Computed values

Mn4CoAl5 (P4/mmm) by r²SCAN+rVV10 (remark: doubtful: it includes the strain energy of another functional's geometry) -> energy of formation -0.38 eV/atom
samarium orthoniobate (SmNbO4) (C2/c) by SevenNet-l3i5+D3(BJ) (machine-learned potential) -> energy of formation -3.12 eV/atom
ordered Ti4Mo0.5W0.5Rh3 (I4/mmm) by GGA-PBEsol -> energy of formation -0.62 eV/atom
ordered La2AsTe0.5S0.5 (Imma) by GGA-PBEsol -> energy of formation -1.74 eV/atom
BaSrMgAs2 (Cmc2_1) by r²SCAN+SOC (remark: doubtful: it includes the strain energy of another functional's geometry) -> energy of formation -1.30 eV/atom
ordered ZnSn0.25Ge0.25Si0.5As2 (P1) by AM05 (remark: doubtful: it includes the strain energy of another functional's geometry) -> energy of formation -0.05 eV/atom
ordered SnSi2.5Ge0.5C3 (R3m) by HSE06 -> energy of formation 0.33 eV/atom
SrMgAg2In2 (P-3m1) by PET-OMat-S (machine-learned potential) -> energy of formation -0.30 eV/atom
Zr5Sc3Si (Fmm2) by r²SCAN -> energy of formation -0.13 eV/atom
ordered In0.4Ga0.6P0.8As0.2 (Imm2) by MACE-MPA-0 (machine-learned potential) -> energy of formation -0.32 eV/atom
Al2O3 (P63/mmc) by MACE-MPA-0 (machine-learned potential) -> energy of formation -3.08 eV/atom; vs expt.: Al2O3 (rhombohedral, R-3c): formation enthalpy -1675.7 kJ/mol (298 K)
ordered In0.75Al0.25Sb0.625P0.125As0.25 (Imm2) by PET-OMAD-S+D3(BJ) (machine-learned potential) -> energy of formation -0.04 eV/atom
Sr2AlGeP (P21/m) by r²SCAN+SOC (remark: doubtful: it includes the strain energy of another functional's geometry) -> energy of formation -0.87 eV/atom
CuNi2GeO6 (R3) by r²SCAN -> energy of formation -1.21 eV/atom
La3LuTe2SeS (Pm) by PET-OMAD-S (machine-learned potential) -> energy of formation -1.63 eV/atom
K2PdSe2 (Cmc2_1) by r²SCAN -> energy of formation -1.04 eV/atom